{"compound": "low-density amorphous structure of InGaZnO4 at 4.75 grams per cubic centimetre", "system": "O atom (bonded to 1 Ga and 2 Zn; 3.91 Å from the defect) at interstitial H (charge -1; as a hydroxyl; nearest metals Ga at 2.5 Å, Zn at 2.5 Å, Ga at 2.9 Å, Zn at 2.9 Å and Zn at 3.2 Å)", "method": "LAK on r²SCAN geometries", "remark": "such values missed their lab check; a learned potential made the glass; metals trap two of the electrons, and in HSE06 such forms are almost never as stable as charge +1; includes a lasting rearrangement of the glass", "nuclear quadrupole coupling constant C_Q of ¹⁷O [MHz]": -5.06}